Relaxed structures from a DFT study of the reaction Ti(NMe2)4 → Ti(NMe2)3* + NMe2* (dissociative adsorption) on bare InP(110)

They can include metastable forms and reference structures, such as a clean host or a free molecule. Learned potentials proposed many of the starting structures, and made any amorphous part.

A slab (C8H24In30N4P30Ti), relaxed in r2SCAN+rVV10 with the first 24 atoms held:
97
Lattice="12.4857 0 0 0 11.7716 0 0 0 27.5" pbc="T T F"
P 2.082 1.655 6
P 6.243 1.657 6.001
P 10.404 1.655 6
P 2.081 7.543 6.002
P 6.243 7.545 6.001
P 10.405 7.543 6.002
In 0 0.414 6.651
In 4.163 0.413 6.651
In 8.323 0.413 6.651
In 0 6.3 6.651
In 4.162 6.301 6.651
In 8.323 6.301 6.651
In 2.083 2.927 8.23
In 6.243 2.928 8.231
In 10.403 2.927 8.23
In 2.08 8.813 8.234
In 6.243 8.815 8.232
In 10.406 8.813 8.234
P 0 4.403 8.308
P 4.162 4.407 8.311
P 8.323 4.407 8.311
P 0 10.293 8.313
P 4.161 10.292 8.313
P 8.325 10.292 8.313
In 0.008 0.027 10.378
In 4.162 0.025 10.381
In 8.33 0.035 10.374
P 2.088 1.528 10.403
P 6.242 1.523 10.398
P 10.413 1.521 10.386
In 0.001 5.882 10.394
In 4.155 5.861 10.438
In 8.315 5.88 10.393
P 2.083 7.376 10.386
P 6.234 7.371 10.369
P 10.399 7.373 10.38
P 0 10.269 12.419
P 4.177 10.285 12.438
P 8.331 10.309 12.429
P 0.003 4.39 12.479
P 8.312 4.387 12.477
In 2.102 8.815 12.52
In 6.262 8.815 12.488
In 10.398 8.817 12.509
In 2.101 2.928 12.583
In 6.205 2.93 12.568
In 10.4 2.924 12.551
P 4.159 4.447 12.57
In 4.143 0.362 14.134
In 8.306 0.398 14.115
In 12.435 0.358 14.089
In 8.343 6.312 14.093
In 12.483 6.295 14.121
In 4.231 6.251 14.398
P 2.06 7.555 14.722
P 6.331 7.63 14.713
P 10.412 7.556 14.745
P 2.032 1.56 14.768
P 6.219 1.618 14.792
P 10.389 1.634 14.779
H 2.445 4.313 15.913
H 4.282 9.024 15.893
H 3.982 3.455 15.992
H 3.255 10.364 16.443
C 3.371 4.223 16.483
H 6.009 4.613 16.504
N 4.083 5.505 16.531
H 12.041 5.375 16.729
C 3.962 9.58 16.774
C 5.403 5.279 17.135
H 4.851 10.08 17.187
H 5.939 6.222 17.25
H 11.805 7.769 17.285
H 0.916 4.473 17.424
H 3.135 3.85 17.491
C 0.259 5.328 17.581
Ti 2.866 6.865 17.591
N 0.99 6.562 17.727
N 3.348 8.715 17.756
C 0.101 7.663 18.049
H 5.297 4.807 18.117
H 0.647 8.605 18.093
H 12.124 5.123 18.466
H 2.305 10.268 18.731
H 12.089 7.496 19.016
C 3.014 9.457 18.955
N 3.392 6.302 19.348
H 5.158 7.443 19.3
H 3.907 9.921 19.399
H 2.559 8.806 19.703
H 1.73 5.1 19.793
C 4.616 6.77 19.966
H 5.284 5.936 20.227
C 2.655 5.447 20.251
H 3.248 4.565 20.539
H 4.4 7.312 20.898
H 2.399 5.976 21.181

A slab (C8H24In30N4P30Ti), relaxed in r2SCAN+rVV10 with the first 24 atoms held:
97
Lattice="12.4857 0 0 0 11.7716 0 0 0 27.5" pbc="T T F"
P 2.082 1.655 6
P 6.243 1.657 6.001
P 10.404 1.655 6
P 2.081 7.544 6.002
P 6.243 7.545 6.001
P 10.405 7.544 6.002
In 0 0.414 6.65
In 4.163 0.413 6.651
In 8.323 0.413 6.651
In 0 6.3 6.651
In 4.162 6.301 6.651
In 8.323 6.301 6.651
In 2.083 2.927 8.23
In 6.243 2.928 8.231
In 10.403 2.927 8.23
In 2.08 8.813 8.234
In 6.243 8.815 8.232
In 10.406 8.813 8.234
P 0 4.403 8.308
P 4.162 4.407 8.311
P 8.323 4.407 8.311
P 0 10.294 8.313
P 4.161 10.292 8.313
P 8.325 10.292 8.313
In 0.008 0.046 10.369
In 4.158 0.046 10.362
In 8.331 0.047 10.364
P 2.086 1.548 10.407
P 6.244 1.537 10.406
P 10.409 1.54 10.401
In 4.162 5.844 10.449
In 8.32 5.853 10.433
In 12.481 5.861 10.4
P 2.08 7.343 10.36
P 6.239 7.348 10.36
P 10.401 7.353 10.368
In 6.25 8.828 12.44
P 4.141 10.247 12.366
P 0.01 10.276 12.389
P 8.343 10.27 12.383
P 12.483 4.408 12.518
In 2.075 8.774 12.478
In 10.42 8.803 12.478
In 2.101 2.946 12.591
In 6.233 2.927 12.593
In 10.378 2.946 12.574
P 4.171 4.445 12.605
P 8.308 4.443 12.57
In 4.095 0.299 14.058
In 8.33 0.328 14.079
In 12.466 0.347 14.078
In 0.015 6.352 14.129
In 4.185 6.275 14.417
In 8.379 6.29 14.351
P 6.197 1.463 14.732
P 2.068 7.63 14.746
P 6.267 7.662 14.665
P 10.461 7.656 14.743
P 2.055 1.564 14.773
P 10.394 1.581 14.769
H 8.45 3.472 15.553
H 6.762 3.896 15.761
H 4.669 3.472 16.071
H 3.013 4.078 16.102
C 7.748 3.973 16.231
N 8.111 5.372 16.451
C 3.984 4.131 16.61
N 4.473 5.516 16.639
H 10.153 4.954 16.801
H 8.401 8.204 16.845
H 7.341 9.603 16.92
H 7.736 3.402 17.164
H 2.524 6.164 17.179
Ti 6.377 6.186 17.185
C 9.306 5.448 17.293
H 3.775 7.367 17.407
C 3.565 6.299 17.49
H 9.588 6.484 17.479
C 7.708 8.74 17.496
H 3.832 3.732 17.618
N 6.604 7.906 17.923
H 5.809 3.404 18.192
H 5.123 9.38 18.212
H 9.125 4.948 18.252
H 8.272 9.11 18.363
H 3.656 5.986 18.539
C 5.684 8.621 18.777
N 6.448 5.297 18.895
C 6.088 3.907 19.114
H 4.974 7.94 19.245
H 6.929 3.352 19.554
H 6.228 9.142 19.577
H 5.246 3.823 19.817
H 7.257 6.885 20.009
C 6.923 5.86 20.145
H 7.763 5.272 20.54
H 6.136 5.839 20.913
